Calculated properties

(100) NTiV surface (P21/c, #14), 10.0 Å film; MS-B86bl; electronic DOS in a window of about ±0.2 eV centered on the Fermi energy: 0.693 states/eV per atom
(10-10) AlAu2Hf surface (P63/mmc, #194), 3.8 Å film; HISS; electronic DOS in a window of about ±0.2 eV centered on the Fermi energy: 0.845 states/eV per atom
Ir5Ru4 (I4/mmm, #139); GGA-PBEsol; electronic DOS in a window of about ±0.2 eV centered on the Fermi energy: 0.880 states/eV per atom; Voigt–Reuss–Hill shear modulus: 247.3 GPa; Hill-averaged Young's modulus: 607.1 GPa; single-crystal elastic constant C11: 728.0 GPa; single-crystal elastic constant C12: 140.2 GPa; single-crystal elastic constant C13: 245.4 GPa
Ni6SnTeSe (I4mm), (100) surface, 7.4 Å film; r²SCAN; electronic DOS in a window of about ±0.2 eV centered on the Fermi energy: 0.799 states/eV per atom
(001) In3Te surface (Pnma, #62), 9.7 Å film; r²SCAN (remark: doubtful); electronic DOS in a window of about ±0.2 eV centered on the Fermi energy: 0.402 states/eV per atom
hexagonal tantalum diboride; r²SCAN; electronic DOS in a window of about ±0.2 eV centered on the Fermi energy: 0.323 states/eV per atom; mean Fermi speed: 9.092 10⁵ m/s
(10-10) Ge2Ni6Si surface (P-62m, #189), 5.6 Å film; optPBE-vdW; electronic DOS in a window of about ±0.2 eV centered on the Fermi energy: 0.619 states/eV per atom
Ag2CoCu (R3m, #160); HSE; electronic DOS in a window of about ±0.2 eV centered on the Fermi energy: 0.283 states/eV per atom; spin polarization ratio near the Fermi energy: -16.00 %; max. atomic spin moment m_s: 1.963 μB
Zn3In, (001) film, about 8 Å thick, with Pb for the outermost In; HSE12s (remark: doubtful); electronic DOS in a window of about ±0.2 eV centered on the Fermi energy: 0.178 states/eV per atom
V2Mn3CoSi2 (R3m); r2SCAN+rVV10; electronic DOS in a window of about ±0.2 eV centered on the Fermi energy: 0.166 states/eV per atom
YRh2B2C (I4/mmm); LDA; electronic DOS in a window of about ±0.2 eV centered on the Fermi energy: 0.349 states/eV per atom
lead(IV) sulfide, slab cut parallel to the (010) plane, about 10 Å thick, with Mn for the outermost Pb; PBEsol+SOC; electronic DOS in a window of about ±0.2 eV centered on the Fermi energy: 0.216 states/eV per atom; max. atomic spin moment m_s: 4.268 μB; highest atom-resolved orbital moment m_L in absolute value: 0.004 μB